Y2NaAgS4 (Pm) by DFT (PBEsol) (remark: doubtful: the cell and its end members may not have kept one structure) => alloy formation enthalpy from the P2/m parent compounds YAgS2 and YNaS2 10.95 meV atom⁻¹